Calculated properties

Q: What does r2SCAN give for Cu2ScLiP2 (P-3m1)?
A: The net magnetic moment μ is 0.00 μ_B/atom.

Q: What does r2SCAN give for Rh3InSnSe2 (R-3m)?
A: The net magnetic moment μ is 0.00 μ_B/atom.

Task: estimate the r2SCAN+rVV10 result for Sn3F8 (tritin octafluoride) (P21/c).
Answer: net magnetic moment μ 0.00 μ_B/atom

Q: What does r2SCAN+rVV10 give for alpha-vanadium pentoxide?
A: The net magnetic moment μ is 0.00 μ_B/atom.

Task: estimate the r2SCAN result for Pa7LiAs4S12 (P1).
Answer: net magnetic moment μ 0.00 μ_B/atom

Task: estimate the r2SCAN result for InCuK2P2 (Ibam).
Answer: net magnetic moment μ 0.00 μ_B/atom

Q: What does r2SCAN give for Ni2YLiAs2 (P-3m1)?
A: The net magnetic moment μ is 0.00 μ_B/atom.

Q: What does r2SCAN give for Nb2BeO4 (Pm)?
A: The net magnetic moment μ is 0.00 μ_B/atom.